## CaF2-type PtAl2
PBEsol results
remark: without LO-TO splitting
highest phonon wavenumber at q = 0 (without LO–TO splitting): 298 cm^-1

## KCuI2 (space group I-42d)
HSE06 results
remark: without LO-TO splitting
highest phonon wavenumber at q = 0 (without LO–TO splitting): 138 cm^-1